First-principles data

compound  symmetry  functional  wavenumber of the lowest-lying optical phonon at the Brillouin zone centre (negative if imaginary) [cm⁻¹]
Zn5Se3Te2  R3m  Stillinger-Weber (force field)  38.87